| formula | case | method | remark | result |
|---|---|---|---|---|
| BuNH2 adsorbed on amorphous SiO2 with 4.1 OH per nm² | undissociated, 0.69 molecules/nm² | rev-vdW-DF2//r²SCAN+rVV10 | the same calculation in r2SCAN+rVV10 missed its lab check; one small patch, and a learned potential made the glass; the surface is metastable, as it has a lower form | energy of adsorption, negative when adsorption is favorable -1.28 eV |
| H<sub>2</sub>S/Si(100)-(2×1)-H (one H bonded to each dimer atom) | undissociated, 0.85 molecules/nm² | CCSD(T)-corrected RPA+rSE//r²SCAN+rVV10 | not checked against measurements | energy of adsorption, negative when adsorption is favorable -0.21 eV |
| CH3F adsorbed on Co(0001) | - | rev-vdW-DF2 | this method missed its lab check | E<sub>ad</sub> (negative = bound) -0.22 eV; ΔE<sub>f</sub> (vs. CH<sub>4</sub>(g), HF(g), H<sub>2</sub>(g)) 0.89 eV |
| NO/TaSi<sub>2</sub>(10-12) (Si-terminated) | - | r²SCAN+rVV10//rev-vdW-DF2 | the same calculation in rev-vdW-DF2 missed its lab check; the surface itself rearranges | E<sub>ad</sub> (negative = bound) -2.91 eV; ΔE<sub>f</sub> (vs. NH<sub>3</sub>(g), H<sub>2</sub>O(g), H<sub>2</sub>(g)) 1.55 eV |
| TaF<sub>5</sub> adsorbate on the clean (111) surface of rhodium | undissociated, 1.01 molecules/nm² | vdW-DF2 | the same calculation in r2SCAN+rVV10 missed its lab check; counts from the monomer, though the vapour can be largely dimers | energy of adsorption, negative when adsorption is favorable -0.53 eV |
| Si<sub>2</sub>H<sub>6</sub> adsorbed on an isolated graphene sheet | undissociated, 0.77 molecules/nm² | RPBE-D3//r²SCAN+rVV10 | not checked against measurements | energy of adsorption, negative when adsorption is favorable -0.27 eV |
| pyridine adsorbed on bare Ge(100), with buckled dimers (p(2×2)) | undissociated, 0.78 molecules/nm² | ωB97M-V//r²SCAN+rVV10 | the same calculation in r2SCAN+rVV10 missed its lab check | energy of adsorption, negative when adsorption is favorable -1.59 eV |
| AlMeCl2 adsorbed on bare α-Al2O3(0001) | coverage 0.73 per nm², intact | ωB97M-V//r²SCAN+rVV10 | not checked against measurements; counts from the monomer, though the vapour can be largely dimers | energy of adsorption, negative when adsorption is favorable -4.97 eV |